Calculated properties

Within DFT (r2SCAN), Bi substituting for S (next to 4 Cd) in Cd5HgS6 (P2) (1 in 12) is found to have an a-axis length of 5.891 Å, a unit-cell parameter b of 5.910 Å, a length of lattice vector c of 9.587 Å, a mean dopant-site bond length (CN = 4) of 2.816 Å and a ΔV_atom/V_atom of 3.231 %.